First-principles data

r2SCAN ΔSCF run on low-density non-crystalline InGaZnO4 (mass density 4.75 g/cm³), O atom (of a hydroxyl; neighbours Zn at 1.96 Å (which has 4 O), In at 2.22 Å (5 O); H at 0.963 Å; 0.96 Å from the defect) at interstitial H (charge -1; as a hydroxyl; nearest metals Zn at 2.4 Å, In at 2.7 Å, Ga at 3.0 Å, Zn at 3.4 Å and Zn at 4.0 Å) (remark: a learned potential made the glass; metals trap two of the electrons, and in HSE06 such forms are almost never as stable as charge +1; includes a lasting rearrangement of the glass; without the cell's charged background, about 0.2 eV higher per unit of positive charge) finished: core-electron binding energy shift ΔCEBE of O 1s from the O mean in the defect-free film = 1.41 eV
HSE06 ΔSCF on r2SCAN+rVV10 geometries run on α-cristobalite SiO2(101) with 4.9 single silanols per nm², O atom (in C4H10AlO4; bonded to O and C; accepting an H bond from O) of the adsorbed product of the step O-AlMe(OiPr)* + O3 → O-Al(OiPr)(CH2-OOOH)* (earlier: AlMe2(OiPr) monomer binds at O-H and loses Me as CH4), coverage 0.61 per nm² (remark: not checked against measurements; the product may have lower forms) finished: BE(O 1s) − BE(O 1s, O bonded to O in O3 gas) = -1.70 eV
PBEsol ΔSCF on HSE06 geometries run on m-HfO2(001)/a-SiO2 heterostructure, O atom (bonded to 1 Si at 1.69 Å and 2 Hf at 2.06 to 2.15 Å; 1.9 Å from the defect's centre; 0.2 Å into the monoclinic HfO2 from the interface) at an O vacancy (charge 0; 0.2 Å into the monoclinic HfO2 from the interface) in a stack (remark: atoms' shifts narrowly missed their lab check; one small model of the interface) finished: ΔBE of O 1s (reference: mean line inside monoclinic HfO2, defect absent) = 0.46 eV, initial-state binding-energy shift ΔE_init of O 1s w.r.t. the interior average of pristine monoclinic-phase HfO2 = 0.05 eV, O 1s final-state shift relative to the mean line of the defect-free monoclinic HfO2 interior = 0.41 eV
r2SCAN ΔSCF on r2SCAN+rVV10 geometries run on monoclinic HfO2(-111) hydroxylated to 2.3 bridged and 2.3 terminal OH groups/nm², O atom (bonded to C and Si, and to Hf of the surface) of intact adsorbed SiMe3(OMe), surface concentration Γ = 0.76 nm⁻² (remark: not checked against measurements; at best metastable, as a reacted form is lower) finished: core-level O 1s binding-energy shift (relative to O bonded to C and Si in gaseous SiMe3(OMe)) = 0.55 eV, initial-state part of the O 1s shift (relative to O bonded to C and Si in gaseous SiMe3(OMe)) = 2.04 eV, final-state (screening) part of the O 1s shift (relative to O bonded to C and Si in gaseous SiMe3(OMe)) = -1.49 eV